DFT results

[rev-vdW-DF2] AuMgPd2 (P4_2/mmc, tetragonal), under uniaxial strain of +0.5% in the [110] direction: DOS within ~0.4 eV of EF = 0.308 states/eV per atom
[r²SCAN] ordered Ga0.8Al0.2As0.6Sb0.4 (Imm2, orthorhombic), at 0.5 GPa: mh* (harmonic average over directions) = 0.117 m_0
[LDA] ordered SnMgS0.5Se1.5 (P3m1, trigonal) (remark: doubtful: it includes the strain energy of another functional's geometry): enthalpy of formation = -0.70 eV per atom
[GGA-PBEsol] CLu4O3 (Cmmm, orthorhombic), -4.5% biaxial strain parallel to (001), zero out-of-plane strain: DOS within ~0.2 eV of EF = 0.224 states/eV per atom, E(ε) − E(0) = 77.36 meV atom⁻¹, ⟨σ∥⟩ (tension positive) = -23.11 GPa
[r²SCAN+rVV10] tetrataenite (FeNi) (remark: doubtful: it includes the strain energy of another functional's geometry): enthalpy of formation = -0.10 eV per atom
[GGA-PBEsol] Hf5Ir (C2/m, monoclinic): K0 = 127 GPa
[r²SCAN-L] Cs2O6RbRh (Fm-3m, cubic), +2% equibiaxial strain in (001) (remark: doubtful: the average over energy may be far from the value at the Fermi level itself, and can even change the other way): DOS within ~0.2 eV of EF = 1.527 states/eV per atom
[MACE-MPA-0 (machine-learned potential)] NaBa2O6Cl (Fm-3m): enthalpy of formation = -1.16 eV per atom
[r²SCAN] HfNbCS (P3m1): DOS within ~0.4 eV of EF = 0.323 states/eV per atom, total energy with respect to the P-6m2-ordered phase = 3.556 meV atom⁻¹
[r²SCAN] CoGeNb (Pnma, orthorhombic), under uniaxial strain of +1.5% in the [001] direction: distance from Co to its farthest first-shell neighbor = 2.991 Å, mean lateral strain ε_lat = -0.471 %
[HSE] Au3Li7 (C2/m): computed VBM–CBM gap = 0.00 eV
[vdW-DF-C09] Se4Te2VW2 (P3m1, trigonal) (remark: doubtful: it includes the strain energy of another functional's geometry): enthalpy of formation = -0.38 eV per atom
[HSE06+D3] LiCaCl3 (Cmc21), +2.25% shear strain between [001] and [010]: computed VBM–CBM gap = 6.83 eV
[r²SCAN+rVV10] iron oxybromide (P2/c, monoclinic): highest spin magnetic moment among all atomic sites = 3.839 μ_B
[GAM] HfNiPt2 (I4/mmm, tetragonal): computed VBM–CBM gap = 0.00 eV
[r²SCAN] Ag2CdGeS3Te (Pm): enthalpy of formation = -0.36 eV per atom
[HSE06+D3(BJ)] lutetium sulfide (Pnma, orthorhombic), in the Bi2S3 lattice: computed lowest direct band-gap energy E_dir = 2.743 eV
[MACE-MPA-0 (machine-learned potential)] CoY3Zn2 (P4/mmm, tetragonal): average volume per atom = 21.5 Å3/atom
[LDA] AlCoRh (F-43m, cubic): net magnetization = 0.66 Bohr magnetons per atom
[PET-OMat-S (machine-learned potential)] CoNi2Si4W2 (P3m1, trigonal) (remark: without LO-TO splitting): highest-frequency Γ mode without LO–TO splitting = 365 cm^-1
[LDA] AsAu5V (P4/mmm, tetragonal) (remark: not the ground state): elastic stiffness constant C13 = 130.2 GPa, elastic stiffness constant C33 = 170.7 GPa, elastic stiffness constant C44 = 41.33 GPa, highest spin magnetic moment among all atomic sites = 2.122 μ_B, spin-orbit-induced magnetic anisotropy energy (positive for an easy axis) = 0.348 meV atom⁻¹, magnetocrystalline anisotropy energy density (positive for an easy axis) = 3.196 MJ/m³
[r²SCAN] BaMn2F6 (P-31m), spins parallel: net magnetization = 1.11 Bohr magnetons per atom
[r²SCAN] Ge2Mg (R-3m, rhombohedral): average volume per atom = 20.6 Å3/atom
[GGA-PBEsol] CuAl (Cmcm): enthalpy of formation = -0.19 eV per atom; vs experiment: CuAl (η2, C2/m): formation enthalpy = -39.9 kJ/mol
[PET-MAD-S 1.6 (machine-learned potential)] germanium disulfide (P3_121, trigonal): Hill shear modulus = 13.44 GPa, Young's modulus E in the Hill approximation = 35.29 GPa, elastic stiffness constant C11 = 39.92 GPa, elastic stiffness constant C12 = 27.14 GPa, elastic stiffness constant C13 = 14.43 GPa, elastic stiffness constant C33 = 103.2 GPa; vs experiment: GeS2 (amorphous): shear modulus = 6.06 GPa (glass, listed for glass transition range), Young's modulus = 20 GPa
[HSE06+D3(BJ)] GeGaPSe (P3m1): me* = 0.35 m_0
[GGA-PBEsol] Rb2LiCdF6 (Fm-3m), -0.5% biaxial strain in the (001) plane: DOS within ~0.2 eV of EF = 0.738 states/eV per atom, E(ε) − E(0) = 0.290 meV atom⁻¹, ⟨σ∥⟩ (tension positive) = -0.343 GPa
[PET-OMat-S (machine-learned potential)] Ag4La5Sn (P4/mmm, tetragonal), [110], [001] shear strain component = +1.12%: E(ε) − E(0) = 0.224 meV atom⁻¹, tangential stress = 0.221 GPa
[GGA-PBEsol] copper aluminum disulfide (Fdd2, orthorhombic): median photon energy of the optical transitions = 5.934 eV
[GGA-PBEsol] AuLiO4Sr2 (P4/mmm, tetragonal): average volume per atom = 13.7 Å3/atom
[r²SCAN] Hf4InC2As (P-6m2): unit-cell parameter a = 3.364 Å, lattice parameter c = 13.61 Å, crystal density = 11.55 g cm⁻³, average nearest-neighbor distance = 2.449 Å
[GGA-PBEsol] Co5NbNiTa (P4/mmm, tetragonal): average volume per atom = 11.6 Å3/atom